Computed values

AlN (wurtzite), Lu content 41.7% of cation sites, unstressed, one Al₂₈Lu₂₀N₄₈ SQS, +P to −P along the lowest unconstrained path located, 48 f.u. switched | GGA-PBEsol (remark: not checked against measurements) | transition-state energy for polarization switching, relative to the initial polar state: 48.9 meV per formula unit
the gas-phase oxidative addition CuCl + CH3OH → CuH(CH3O)Cl | ωB97M-V//ωB97X-D3(BJ) | κ(Eckart, 100 °C) at the highest triplet-path TS: 4.5 | κ(Eckart, 200 °C) at the highest triplet-path TS: 2.4 | κ(Eckart, 300 °C) at the highest triplet-path TS: 1.8 | κ(Eckart, 400 °C) at the highest triplet-path TS: 1.5
gas-phase dissociative ionization e⁻ + Al(nPr)Cl2 → Al(nPr)Cl⁺ + Cl + 2 e⁻ | B2GP-PLYP-D3(BJ)//ωB97X-D3(BJ) (remark: not checked against measurements) | thermochemical threshold at 0 K: 11.61 eV
monolayer GeS in the SnS structure, biaxial strain ε = +4%, zero polar displacement, lattice fixed to that of the polar phase | r2SCAN+rVV10 (remark: not checked against measurements) | E − E_polar: 1032.09 meV per 4-atom cell
dicobalt hexacarbonyl tert-butylacetylene adsorbed on hydroxylated monoclinic HfO2(-111), with 2.3 terminal OH and 2.3 bridging OH per nm², molecular adsorption, coverage 0.76 nm⁻² | r2SCAN+rVV10 | Q_Bader(adsorbate), net: -0.01 e | change in vacuum level on adsorption: -0.67 eV
CuAl (C2/m, #12), (110) surface plane, outer planes as cut: Al/Cu/Al/Cu at depths of 0.0/0.5/0.8/1.0 Å, axes: 12.1 × 4.1 × 6.9 Å | optB88-vdW//rev-vdW-DF2 (remark: not checked against measurements) | work function: 4.6 eV
the gas-phase dissociation SnCl2(NH2) → SnCl(NH2) + Cl | PBE0-D3(BJ)//ωB97X-D3(BJ) (remark: not checked against measurements) | bond dissociation energy at 0 K: 2.03 eV
amorphous Si₂N₂O with surface coverages of 1.7 nm⁻² for NH₂, 3.4 nm⁻² for OH and 3.4 nm⁻² for NH, Mo(CO)6 adsorbed, simulation cell cross-section 1.18 nm² | transition-state theory on r2SCAN+rVV10 (remark: not checked against measurements; one patch of a glass that a learned potential made; the slab has a lower form) | Arrhenius activation energy of molecular desorption at 250 °C: 0.52 eV | log10 of the prefactor of molecular desorption in s⁻¹ at 250 °C: 16.9 | log10(k_des/s⁻¹) for molecular desorption at 150 °C: 10.7 | log10(k_des/s⁻¹) for molecular desorption at 250 °C: 11.9 | log10(k_des/s⁻¹) for molecular desorption at 350 °C: 12.7
AlN (wurtzite), In content 16.7% of cation sites, unstressed, one Al₄₀In₈N₄₈ SQS, +P to −P along the lowest unconstrained path located, 48 f.u. switched | r2SCAN+rVV10 | volume per cation at the transition state: 22.64 Å^3 | (c/a)_TS: 1.617 | calculated band gap Eg (at the transition state): 3.1 eV
the gas-phase reaction Sn(allyl)Me3 → SnMe3 + allyl | a collision-limit estimate on CCSD(T)//PBE0-D3(BJ) (remark: not checked against measurements; the program warned about an electronic state) | log10 of an upper bound on the high-pressure rate constant in s⁻¹ at 200 °C: -7.6 | log10 of an upper bound on the high-pressure rate constant in s⁻¹ at 300 °C: -3.0 | log10 of an upper bound on the high-pressure rate constant in s⁻¹ at 400 °C: 0.2
the reaction Ir(EtCp)(chd)(g) + 69/2 O3(g) → Ir(s) + 13 CO2(g) + 69/2 O2(g) + 17/2 H2O(g), chd: 1,3-cyclohexadiene | r2SCAN+rVV10//rev-vdW-DF2 (remark: this method missed its lab check, putting depositions too far uphill) | reaction energy (electronic): -133.64 eV | reaction free energy ΔG(T = 200 °C, pi = 1 bar for each gas): -147.36 eV | reaction free energy ΔG(T = 300 °C, pi = 1 bar for each gas): -150.34 eV | reaction free energy ΔG(T = 400 °C, pi = 1 bar for each gas): -153.25 eV
MoCl₄* + Si* → MoCl₃* + SiCl* on Mo(321) | harmonic transition-state theory on RPBE//rev-vdW-DF2 (remark: close to its periodic image, so may depend on the cell's size; a reactant or product has no intact minimum) | log10 of the forward rate constant in s⁻¹ at 200 °C, per site at unit coverages: -1.6 | log10 of the forward rate constant in s⁻¹ at 300 °C, per site at unit coverages: 0.8 | log10 of the forward rate constant in s⁻¹ at 400 °C, per site at unit coverages: 2.6
N on Sb's site in free-standing monolayer antimonene (buckled honeycomb) | r2SCAN+rVV10 (remark: not checked against measurements) | neutral defect formation energy referenced to N₂ gas and solid Sb: 1.83 eV | formation energy when neutral (with Sb from the monolayer itself and the rest from the elements): 2.02 eV
amorphous SiO₂ surface with Si-CH₃ species at an areal density of 4.1 nm⁻², B atom (in BCl2; bonded to 2 Cl, and to C of the surface) of reacted BCl3 (split into CH3BCl2 (with CH3 from the slab, with no bond to the surface) and Cl (on Si)), adsorption density 0.69 nm⁻² | HSE06 ΔSCF on r2SCAN+rVV10 geometries (remark: its lab check passed, but had no case like this; one small patch, and a learned potential made the glass; other products may be lower) | binding energy Eb of the boron 1s level with respect to the vacuum level of the surface without adsorbates (calibrated to one measured line): 197.67 eV
P42/nmc-phase ZrO₂ whose cation sites are 3.12% Sr and whose O sites are 1.56% vacant, the vacancies compensating the dopant, εxx = εyy = +2% referred to the polar phase's (111) plane, this phase's own lowest-energy orientation, one SQS realization, Zr₃₁SrO₆₃ | LDA (remark: the same calculation in r2SCAN+rVV10 missed its lab check; the tetragonal cell is distorted, and is tetragonal only on average) | mean static dielectric constant at fixed strain: 30.8 | static relative permittivity perpendicular to the film plane, strain held fixed, 4-fold axis inclined about 55° to the normal: 26.6 | lowest principal static dielectric constant at constant strain: 22.7 | middle principal static relative permittivity at fixed strain: 31.1 | ε_max^S (static, largest principal value): 38.4
the reaction cyclo[CH(SiCl)CHCHCHCH]* → cyclo[CH(Si)CHCHCHCH]* + Cl* on Si/Ti-terminated C54-TiSi2(131) (axes a < b < c) | rev-vdW-DF2 (remark: this method missed its lab check; the barrier may be too low, as DFT didn't follow the whole path) | activation barrier relative to the adsorbed reactant: 0.41 eV
complex formed between Al(C₂H₅)₃ and OH prior to the gas-phase abstraction yielding Al(CH₃CH)(C₂H₅)₂ and H₂O, multiplicity: doublet | PBE0-D3(BJ)//ωB97X-D3(BJ) (remark: not checked against measurements) | enthalpy relative to the separated reactants at 298 K: -257.7 kJ/mol
*Al(CH₃)₂Cl → *Al(CH₃)₂ + *Cl over Cu(111) | r2SCAN+rVV10//rev-vdW-DF2 (remark: this method puts whole depositions too far uphill) | energy of reaction with all species adsorbed separately: 0.16 eV
dissociative (e,2e) ionization of gas-phase HCNH to CH⁺ and neutral NH, parent molecule: iminomethyl radical | PBE0-D3(BJ)//ωB97X-D3(BJ) (remark: not checked against measurements) | thermochemical threshold at 0 K: 18.10 eV
amorphous InGaZnO4 of low density (5.53 g/cm³), O atom (bonded to 1 In and 2 Ga; 2.92 Å from the defect) at an O vacancy holding one H (charge +1; as H on metal; the missing O was bonded to 3 In and 1 Ga; nearest metals Ga at 1.9 Å, In at 2.5 Å, In at 2.5 Å, In at 2.6 Å and Ga at 3.3 Å) | r²SCAN (remark: not checked against measurements; a learned potential made the glass; without the cell's charged background, about 0.2 eV higher per unit of positive charge; with the core hole its sign may differ) | O 1s binding energy shift without final-state effects, relative to the O average in the defect-free film: -0.24 eV | initial-state chemical shift of the O 1s XPS binding energy from the same atom's defect-free value: -0.03 eV
germanium (Fd3̄m, #227), PKA on the Ge sublattice, 144-atom simulation box at 0 K, one trajectory at recoil energy 17.2 eV, 4 bonded Ge neighbours, knock-on along [-1 -0.52 -0.09] at 43° to the direction towards one of them, Ge atom 3.8 Å forward along the recoil axis and 1.2 Å off it | r2SCAN molecular dynamics | potential energy relative to the perfect crystal at 6.33 fs: 0.99 eV | potential energy relative to the perfect crystal at 8.05 fs: 1.55 eV | potential energy relative to the perfect crystal at 11.58 fs: 2.89 eV | potential energy relative to the perfect crystal at 19.24 fs: 4.90 eV | potential energy relative to the perfect crystal at 27.63 fs: 4.90 eV | potential energy relative to the perfect crystal at 41.17 fs: 6.96 eV
rutile modification of TiO₂, single-domain (001) film, 50% of the misfit to SnO₂ accommodated elastically, I4̄ structure, referred to ideal rutile axes a ≤ b, 0 K, constant-strain conditions | LDA (remark: the same calculation in r2SCAN+rVV10 missed its lab check; its symmetry isn't settled; undoped rutile TiO2 comes out much too soft) | relative permittivity normal to the film between −1 and +1 MV/cm: 389 | change in out-of-plane polarization from 0 to 1 MV/cm: 34.33 μC/cm2 | ESD (1 MV/cm, field normal to film): 14.16 J/cm³
clean SnO₂(110) (rutile), reaction Sn* + 2 Ga(CH3)3(g) → [2 Ga in Sn's place, with 2 CH3 adsorbed]* + Sn(CH3)4(g) at a top Sn atom (originally bonded to 5 O), 1.29 nm^2 surface supercell | RPBE//r2SCAN+rVV10 (remark: not checked against measurements; a state may be metastable; sensitive to the slab's thickness) | conversion reaction energy: -2.47 eV
O vacancy with 2 added F atoms near the amorphous Al₂O₃/amorphous InGaZn₄O₇ interface, 5.2 angstroms inside the Al₂O₃ (amorphous) from interface 1 | HISS (remark: one site in one model; shallow levels aren't counted; includes a wider rearrangement of the stack) | stable charge state across the a-InGaZn₄O₇ band gap: 0.00 e